Compound & Symmetry & Case & Functional & Remark & Result \\
\hline
α-ZrI2 & P21/m & sheet, 1 layer & HSE06+D3 & - & nearest-neighbor distance averaged over all atoms 2.919 Å; out-of-plane distance between the outermost atoms 4.378 Å; lattice parameter along the a axis 3.720 Å; unit-cell edge length b 6.850 Å \\
Sn2Ge3C & #156 & (11-20) facet, film thickness 3.9 Å & r2SCAN & - & nearest-neighbor distance averaged over all atoms 2.226 Å; z_max − z_min of the slab's atomic positions 3.202 Å; minimum nearest-neighbour distance 1.878 Å \\
Mg3Y2 & #123 & (110) facet, film thickness 10.5 Å & r2SCAN & - & nearest-neighbor distance averaged over all atoms 3.201 Å; z_max − z_min of the slab's atomic positions 8.131 Å; minimum nearest-neighbour distance 3.064 Å \\
CaCu2Al & #194 & (10-10) facet, film thickness 7.3 Å & r2SCAN & - & nearest-neighbor distance averaged over all atoms 2.589 Å; z_max − z_min of the slab's atomic positions 5.634 Å; minimum nearest-neighbour distance 2.460 Å \\
Rh4Pt5Zn & #123 & (110) facet, film thickness 5.8 Å & r2SCAN & - & nearest-neighbor distance averaged over all atoms 2.653 Å; z_max − z_min of the slab's atomic positions 4.365 Å; minimum nearest-neighbour distance 2.590 Å \\
Al2SeSTe & #9 & - & r2SCAN & doubtful: two programs disagree under PBEsol & nearest-neighbor distance averaged over all atoms 2.371 Å; cell parameter along the c axis 7.194 Å \\
ZrTiGe & I4/mmm & (001) surface, 7.4 Å film & r2SCAN & - & nearest-neighbor distance averaged over all atoms 2.728 Å; z_max − z_min of the slab's atomic positions 4.993 Å; minimum nearest-neighbour distance 2.695 Å \\
orthorhombic copper cadmium germanium selenide & - & (010) facet, film thickness 13.7 Å & HSE06 & - & nearest-neighbor distance averaged over all atoms 2.386 Å; z_max − z_min of the slab's atomic positions 12.36 Å; minimum nearest-neighbour distance 2.247 Å \\
ZrPtSi2 & #63 & (001) facet, film thickness 3.9 Å & r2SCAN & - & nearest-neighbor distance averaged over all atoms 2.480 Å; z_max − z_min of the slab's atomic positions 2.349 Å; minimum nearest-neighbour distance 2.377 Å \\
HfZrSn & #129 & (001) facet, film thickness 7.9 Å & r2SCAN & - & nearest-neighbor distance averaged over all atoms 2.932 Å; z_max − z_min of the slab's atomic positions 4.741 Å; minimum nearest-neighbour distance 2.932 Å \\
Mg3S2Se & #71 & (010) facet, film thickness 7.9 Å & HSE06 & - & nearest-neighbor distance averaged over all atoms 2.581 Å; z_max − z_min of the slab's atomic positions 5.532 Å; minimum nearest-neighbour distance 2.515 Å \\
Ga2TeS & - & two-dimensional (2D) nanosheet & r2SCAN & - & nearest-neighbor distance averaged over all atoms 2.425 Å; out-of-plane distance between the outermost atoms 5.132 Å; lattice parameter along the a axis 3.856 Å; unit-cell edge length b 6.610 Å; average nearest-neighbor distance around Te (CN = 3) 2.641 Å \\
ZrPtGe & #186 & (11-20) facet, film thickness 6.4 Å & r2SCAN & - & nearest-neighbor distance averaged over all atoms 2.590 Å; z_max − z_min of the slab's atomic positions 4.861 Å; minimum nearest-neighbour distance 2.523 Å \\
VFe2Pt3 & - & (110)-cut slab, t_film ≈ 8 Å, surface ∥ parent {110}_tet, Co replacing the outermost Fe & PBEsol & doubtful & nearest-neighbor distance averaged over all atoms 2.563 Å; out-of-plane distance between the outermost atoms 5.673 Å; nearest-neighbour separation between a substitutional atom and the host film 2.511 Å \\
Rb4BeP2 & #166 & (11-20) facet, film thickness 14.4 Å & HSE06 & - & nearest-neighbor distance averaged over all atoms 2.763 Å; z_max − z_min of the slab's atomic positions 11.96 Å; minimum nearest-neighbour distance 1.990 Å \\
Au2Al & #36 & (010) facet, film thickness 4.4 Å & r2SCAN & - & nearest-neighbor distance averaged over all atoms 2.535 Å; z_max − z_min of the slab's atomic positions 2.834 Å; minimum nearest-neighbour distance 2.509 Å \\